compound, space group, functional, result
IrFeMnTa, No. 216, r2SCAN, D(EF) 0.30 per eV per atom
Cs₂ZrI₆O₁₈, No. 148, r2SCAN shifted to the HSE06 gap, optical absorption edge at 1 μm⁻¹ (direct transitions only) 4.97 eV; theoretical energy difference ΔE (absorption onset minus band gap) 0.22 eV; optical absorption edge at 10 μm⁻¹ (direct transitions only) 5.00 eV; α_dir(589 nm) 0.00 per μm; theoretical maximum power conversion efficiency of a 0.5 μm thick solar cell from direct absorption 0.0 %
Zr₂HfMgC, No. 123, r2SCAN, shortest Hf–C distance 2.26 Å; shortest Zr–C distance 2.30 Å; shortest Mg–Zr distance 3.22 Å
Ni3Cu2Si2, R-3m, r2SCAN, imaginary dielectric function ε2 (interband only) at 0.5 eV 33; imaginary dielectric function ε2 (interband only) at 0.75 eV 34; imaginary dielectric function ε2 (interband only) at 1 eV 30; imaginary dielectric function ε2 (interband only) at 1.25 eV 24; imaginary dielectric function ε2 (interband only) at 1.5 eV 15; imaginary dielectric function ε2 (interband only) at 2 eV 12
AgFr₂AsI₆, No. 225, HSE06, theoretical bandgap energy 0.79 eV
SrAlP₂O₈, No. 164, r2SCAN, EFG tensor eigenvalue Vzz for Sr -5.11 ×10²¹ V/m²; Sr quadrupolar asymmetry parameter ηQ 0.00; magnitude of the Sr quadrupole coupling constant 37.7 MHz; highest-frequency Sr NQR line 6.28 MHz; EFG tensor eigenvalue Vzz for Al 0.08 ×10²¹ V/m²; Al quadrupolar asymmetry parameter ηQ 0.00
La3Rh2Ge4, C2/m, r2SCAN, real relative permittivity (n² − k²) at 633 nm 0.52; imaginary part of the dielectric function at 633 nm 17
GaPdTi₆N₂, No. 225, r2SCAN, average Bader volume of Ti 10.6 Å^3; average Bader volume of Pd 26.2 Å^3; average Bader volume of Ga 24.4 Å^3; average Bader volume of N 11.3 Å^3